Simulation summary

tetragonal MnPd9Ga2 [P4/mmm] / DFT-r2SCAN / Mn 3d electron count per atom (filled states): 5.4 / occupied Mn 3d band centre relative to E_F: -2.92 eV / Pd 4d electron count per atom (filled states): 9.3 / occupied Pd 4d band centre relative to E_F: -2.73 eV / Ga 4s electron count per atom (filled states): 1.2 / occupied Ga 4s band centre relative to E_F: -6.48 eV